First-principles data

formula, symmetry, case, theory, remark, EA [eV]
tetragonal Be₂Zn₃SSe₄(100) surface, I-4m2, 5.7 Å film, r2SCAN meta-GGA, -, 3.78
monoclinic ordered Hf₀.₂₅Zr₀.₅Ti₀.₂₅S₂, P2, "2D sheet, 2 layers", DFT-LDA, -, 5.78
orthorhombic Cs₂PbBrI₃(100) surface, Immm, 8.8 Å film, r2SCAN meta-GGA, -, 3.02
monoclinic HfTeSe₄, P2/m, "2D sheet, 3 layers", vdW-DF2, -, 4.96
Y₂Ge₃N₄O₃, -, "(100) slab, about 8 Å thick (on the ordered crystal's own axes)", DFT-LDA, -, 3.98
MgBi2O4, C2/m, "(010) surface, 8.4 Å film", PBEsol+D3(BJ), -, 3.17
monoclinic HgSbTeI(010) surface, Cm, 4.2 Å film, TASK, -, 2.87
hexagonal ordered BaAgAs₀.₅Sb₀.₅(11-20) surface, P-6m2, 9.4 Å film, DFT (PBEsol), -, 3.02
ZrSnSe₄, -, 2D sheet, HSE06 hybrid DFT, -, 5.44
monoclinic Sc₆AlN₇(100) surface, C2/m, 9.8 Å film, HSE06 hybrid DFT, -, 2.27
InSbSSe2, P3m1, "sheet, 2 layers", r²SCAN+D3(BJ), doubtful, 4.31
orthorhombic Ca₂BN₂F(001) surface, Pnma, 9.9 Å film, HSE06 hybrid DFT, -, 1.59
K2SnBr4, C2/m, "(110) surface, 8.1 Å film", r²SCAN+D3(BJ)-ATM, -, 2.72
orthorhombic ordered CdS₀.₅Te₀.₅(100) surface, Pmn2₁, 13.1 Å film, r²SCAN+D3(BJ), -, 4.04
tetragonal Na₄OI₂(100) surface, I4/mmm, 6.9 Å film, DFT (PBEsol), -, 2.40
tetragonal AlB₂P₂As(100) surface, I-4m2, 3.4 Å film, r2SCAN meta-GGA, -, 3.76